First-principles data

a single Sn adatom on TiN(111), with a full layer of O in the places of the next N
functional: rev-vdW-DF2
remark: the same calculation in r2SCAN+rVV10 missed its lab check on barriers; an idealized termination
lowest-barrier direction's hop activation energy: 0.279 eV

isolated V adatom on Cu(100)
functional: r2SCAN+rVV10
remark: this method missed its lab check on barriers
lowest-barrier direction's hop activation energy: 0.429 eV
activation energy for adatom exchange with a surface atom: 0.958 eV

individual copper adatom on a two-monolayer pseudomorphic cobalt film on Rh(111)
functional: PBEsol
remark: not checked against measurements; the adatom is metastable, as it's lower once it enters or rearranges the surface; the added element's arrangement is assumed
lowest-barrier direction's hop activation energy: 0.080 eV

single V adatom on F-terminated Si(111) (one F per surface Si atom)
functional: HSE06//r2SCAN+rVV10
remark: the same calculation in r2SCAN+rVV10 missed its lab check on barriers; the program warned about an electronic state; an idealized termination
lowest-barrier direction's hop activation energy: 0.205 eV

single adsorbed titanium atom on (110)-oriented tantalum strained 1.5% in biaxial tension
functional: PBEsol
remark: not checked against measurements; functionals disagree on its spin
lowest-barrier direction's hop activation energy: 0.337 eV

a single Mo adatom on Pt(111) under 1.5% of biaxial tension
functional: PBEsol
remark: not checked against measurements
lowest-barrier direction's hop activation energy: 0.563 eV
activation energy for adatom exchange with a surface atom: 0.961 eV

isolated Co adatom on Mo(110) with 25% Pd in the top layer
functional: RPBE
remark: not checked against measurements; functionals disagree on its spin; the added element's arrangement is assumed
lowest-barrier direction's hop activation energy: 0.813 eV
activation energy for adatom exchange with a surface atom: 0.650 eV

isolated Mg adatom on Ir(100)
functional: PBEsol
remark: the same calculation in r2SCAN+rVV10 missed its lab check on barriers
lowest-barrier direction's hop activation energy: 0.630 eV

isolated Cr adatom on Al(110)
functional: r2SCAN+rVV10
remark: this method missed its lab check on barriers; the adatom is metastable, as it's lower once it enters or rearranges the surface
lowest-barrier direction's hop activation energy: 0.498 eV
second-lowest directional hopping barrier for surface diffusion: 1.225 eV
activation energy for adatom exchange with a surface atom: 0.306 eV